First-principles data

HISS predicts that Hf on Si's site near the interface of HfO2 on Si(001) (8.1 Å into the Si from interface 2, the lower (001) face of Si against HfO2, at a site bonded to 4 Si) (remark: one site in one model; a metastable level in HSE06; includes a wider rearrangement of the stack; its depth differs with its charge) has a defect level (+2/+1) above E<sub>V</sub> of silicon of 0.31 eV.
TASK predicts that a regular Si-Si bond with added OH near the interface of nitrided SiO2 on Si(001) (at a depth of 1.2 Å in the Si from interface 1) (remark: one site in one model; one charge is only metastable; a lower structure may be missing; its rebonding leaves an atom further out short of a bond; the defect moves or rebonds away from this site; the same calculation in HSE06 missed its lab check) has a defect level (+1/0) above E<sub>V</sub> of silicon of 1.09 eV.
HISS gives an O vacancy near the interface of HfO2/SiO2 on Si(001) (model 2) (located 0.3 Å into the amorphous HfO<sub>2</sub> film from interface 3, the second SiO<sub>2</sub>/HfO<sub>2</sub> interface, bonded to 3 Hf atoms) (remark: one site in one model; one charge is only metastable; the defect moves or rebonds away from this site; not converged with the cell's size; a lower structure may be missing; the same calculation in HSE06 missed its lab check) a defect level (+2/+1) above E<sub>V</sub> of silicon of 3.34 eV.
TASK predicts that a vacant Si site near the boundary between Si<sub>4</sub>O<sub>5</sub>N<sub>2</sub> and a Si(001) substrate (5.1 Å into the Si from interface 1, at a site bonded to 4 Si) (remark: one site in one model; one charge is only metastable; a nearby site is lower; a lower state of another sort isn't counted; the same calculation in HSE06 missed its lab check) has a defect level (0/-1) above E<sub>V</sub> of silicon of 1.02 eV.
TASK predicts that interstitial hydrogen near the interface between Si<sub>3</sub>N<sub>4</sub> and Si(001) (0.4 Å inside a-Si<sub>3</sub>N<sub>4</sub> from interface 1, coordinated by 1 N (q = +1) or 1 Si (q = -1)) (remark: one site in one model; a metastable level in HSE06; its rebonding leaves an atom further out short of a bond; the same calculation in HSE06 missed its lab check) has a defect level (0/-1) above E<sub>V</sub> of silicon of 0.15 eV.
TASK predicts that the H interstitial near the interfaces of a ZrO<sub>2</sub>/SiO<sub>2</sub>/Si(001) gate stack (d = 1.4 Å on the amorphous ZrO<sub>2</sub> side of interface 3 (second SiO<sub>2</sub>/ZrO<sub>2</sub> interface), 1-fold O-bonded in the +1 state, 2-fold Zr-bonded in the -1 state) (remark: one site in one model; one charge is only metastable; the H stays a proton, with its electrons on the stack's own atoms; not converged with the cell's size; the same calculation in HSE06 missed its lab check) has a defect level (0/-1) above E<sub>V</sub> of silicon of -0.56 eV.
TASK gives a vacant Si site near the boundary between Si<sub>2</sub>N<sub>2</sub>O and a Si(001) substrate (depth 0.9 Å in Si (interface 1), 2 N + 2 Si coordination) (remark: one site in one model; one charge is only metastable; a nearby site is lower; a lower state of another sort isn't counted; includes a wider rearrangement of the stack; the carrier is trapped on other atoms nearby; its rebonding leaves an atom further out short of a bond; the same calculation in HSE06 missed its lab check) a defect level (+2/+1) above E<sub>V</sub> of silicon of -0.23 eV and a defect level (-1/-2) above E<sub>V</sub> of silicon of 1.07 eV.
HSE06 hybrid DFT gives Hf on Si's site near the interface of Hf0.5Zr0.5O2/SiO2 on Si(001) (0.1 Å into the amorphous Hf0.5Zr0.5O2 from interface 2, the first interface of SiO2 with Hf0.5Zr0.5O2, at a site bonded to 4 O) (remark: one site in one model; one charge is only metastable; not converged with the cell's size; this method missed its lab check) a defect level (0/-1) above E<sub>V</sub> of silicon of 2.26 eV, an E<sub>C</sub> − E<sub>t</sub> (0/-1, Si) of -1.13 eV, an E<sub>t</sub> − E<sub>v</sub> (0/-1), a-SiO<sub>2</sub> of 5.73 eV, a depth of the (0/-1) defect level below the conduction band edge of amorphous SiO<sub>2</sub> of 1.74 eV, an E<sub>t</sub> − E<sub>v</sub> (0/-1), a-Hf<sub>0.5</sub>Zr<sub>0.5</sub>O<sub>2</sub> of 5.36 eV and a depth of the (0/-1) defect level below the conduction band edge of amorphous Hf<sub>0.5</sub>Zr<sub>0.5</sub>O<sub>2</sub> of -0.05 eV.
TASK gives oxygen vacancy (V_O) in the vicinity of the Al<sub>2</sub>O<sub>3</sub>/Si(001) interface (Si(001)/a-Al<sub>2</sub>O<sub>3</sub>, lower interface (#2), 5.3 Å into the Al<sub>2</sub>O<sub>3</sub>, bonded to 3 Al) (remark: one site in one model; one charge is only metastable; includes a wider rearrangement of the stack; not converged with the cell's size; a lower structure may be missing; the same calculation in HSE06 missed its lab check) a defect level (+2/+1) above E<sub>V</sub> of silicon of 1.35 eV.